Calculated properties

| Compound | Case | Theory | Remark | Result |
|---|---|---|---|---|
| gaseous SnCl3(NHtBu) | - | PBE0-D3(BJ) | - | shortest Sn-Cl distance (centre to ligand) 2.307 Å; longest Sn-Cl distance (centre to ligand) 2.319 Å; Sn-N distance (centre to ligand) 1.991 Å; intrinsic atomic orbital charge on the central Sn 1.34 e; Bader charge on the central Sn 2.08 e |
| gaseous SnCl3(NC4H8) | NC4H8: pyrrolidino | PBE0-D3(BJ) | - | shortest Sn-Cl distance (centre to ligand) 2.301 Å; longest Sn-Cl distance (centre to ligand) 2.319 Å; Sn-N distance (centre to ligand) 1.992 Å; intrinsic atomic orbital charge on the central Sn 1.35 e; Bader charge on the central Sn 2.08 e |
| gaseous SnCl2(SMe2)⁺ | doublet, cation of: dichloro(dimethyl sulfide)tin | ωB97X-D3(BJ) | - | shortest Sn-Cl distance (center to ligand) 2.284 Å; longest Sn-Cl distance (center to ligand) 2.294 Å; Sn-S distance 2.542 Å; Cl-Sn-Cl angle 111 degrees; smallest Cl-Sn-S angle 99 degrees; largest Cl-Sn-S angle 100 degrees |
| gaseous SnCl3(SMe)⁻ | doublet, anion of: trichloro(methanethiolato)tin | ωB97X-D3(BJ) | - | shortest Sn-Cl distance (center to ligand) 2.405 Å; longest Sn-Cl distance (center to ligand) 2.523 Å; Sn-S distance 2.417 Å; smallest Cl-Sn-Cl angle 99 degrees; largest Cl-Sn-Cl angle 151 degrees; smallest Cl-Sn-S angle 95 degrees |
| gaseous SnCl3(OCH2CF3)⁺ | doublet, cation of: trichloro(2,2,2-trifluoroethoxo)tin | ωB97X-D3(BJ) | - | shortest Sn-Cl distance (center to ligand) 2.237 Å; longest Sn-Cl distance (center to ligand) 2.250 Å; Sn-O distance 2.127 Å; smallest Cl-Sn-Cl angle 117 degrees; largest Cl-Sn-Cl angle 118 degrees; Cl-Sn-O angle 100 degrees |
| gaseous SnCl4(NHMe2)⁺ | doublet, in loosely held pieces, cation of: tetrachloro(dimethylamine)tin | ωB97X-D3(BJ) | - | shortest Sn-Cl distance 2.251 Å; Sn-N distance 4.196 Å |
| gaseous SnCl3(OCH2CF3)⁻ | doublet, anion of: trichloro(2,2,2-trifluoroethoxo)tin | ωB97X-D3(BJ) | - | shortest Sn-Cl distance (center to ligand) 2.401 Å; longest Sn-Cl distance (center to ligand) 2.504 Å; Sn-O distance 1.996 Å; smallest Cl-Sn-Cl angle 102 degrees; largest Cl-Sn-Cl angle 151 degrees; smallest Cl-Sn-O angle 93 degrees |
| gaseous SnCl3(OSiMe3)⁺ | doublet, cation of: trichloro(trimethylsiloxo)tin | ωB97X-D3(BJ) | - | shortest Sn-Cl distance (center to ligand) 2.245 Å; longest Sn-Cl distance (center to ligand) 2.274 Å; Sn-O distance 1.972 Å; smallest Cl-Sn-Cl angle 112 degrees; largest Cl-Sn-Cl angle 116 degrees; smallest Cl-Sn-O angle 103 degrees |
| gaseous SnCl3(NHiPr) | - | PBE0-D3(BJ) | - | shortest Sn-Cl distance (centre to ligand) 2.302 Å; longest Sn-Cl distance (centre to ligand) 2.320 Å; Sn-N distance (centre to ligand) 1.995 Å; intrinsic atomic orbital charge on the central Sn 1.34 e; Bader charge on the central Sn 2.08 e |
| gaseous SnCl3(StBu)⁻ | doublet, anion of: (tert-butanethiolato)trichlorotin | ωB97X-D3(BJ) | - | shortest Sn-Cl distance (center to ligand) 2.400 Å; longest Sn-Cl distance (center to ligand) 2.541 Å; Sn-S distance 2.431 Å; smallest Cl-Sn-Cl angle 98 degrees; largest Cl-Sn-Cl angle 151 degrees; smallest Cl-Sn-S angle 92 degrees |
| gaseous SnCl4(thf)⁺ | doublet, in loosely held pieces, cation of: tetrachloro(tetrahydrofuran)tin | ωB97X-D3(BJ) | - | shortest Sn-Cl distance 2.247 Å; Sn-O distance 4.350 Å |
| gaseous SnCl3(OtBu)⁺ | doublet, cation of: (tert-butoxo)trichlorotin | ωB97X-D3(BJ) | the ion is at best metastable | shortest Sn-Cl distance (center to ligand) 2.239 Å; longest Sn-Cl distance (center to ligand) 2.249 Å; Sn-O distance 2.071 Å; smallest Cl-Sn-Cl angle 115 degrees; largest Cl-Sn-Cl angle 116 degrees; smallest Cl-Sn-O angle 100 degrees |
| gaseous SnCl4(OMe2) | - | PBE0-D3(BJ) | - | shortest Sn-Cl distance (centre to ligand) 2.308 Å; longest Sn-Cl distance (centre to ligand) 2.327 Å; Sn-O distance (centre to ligand) 2.486 Å; intrinsic atomic orbital charge on the central Sn 1.30 e; Bader charge on the central Sn 2.13 e |
| gaseous SnCl2(NHMe2)⁻ | doublet, anion of: dichloro(dimethylamine)tin | ωB97X-D3(BJ) | - | shortest Sn-Cl distance (center to ligand) 2.618 Å; longest Sn-Cl distance (center to ligand) 3.022 Å; Sn-N distance 2.360 Å; Cl-Sn-Cl angle 149 degrees; smallest Cl-Sn-N angle 67 degrees; largest Cl-Sn-N angle 82 degrees |